Computed values

At the r2SCAN level, a Ga atom (with a share of the trapped electrons; neighbours O at 1.88, 1.90 and 1.96 Å; nearest metal Zn at 2.51 Å; 1.62 Å from the defect) at an O vacancy (charge 0; the missing O was bonded to 2 In, 1 Ga and 1 Zn; nearest metals Ga at 1.6 Å, Zn at 1.7 Å, In at 2.5 Å, In at 3.2 Å and Ga at 3.8 Å) in a-InGaZnO4 at a low density of 5.24 g/cm³ (remark: not checked against measurements; a learned potential made the glass; with the core hole its sign may differ) shows a Ga 1s binding energy shift in the initial-state approximation, relative to the Ga mean in the pristine film of -0.25 eV and a Ga 1s binding energy shift without final-state effects, relative to the same atom in the absence of the defect of -0.32 eV.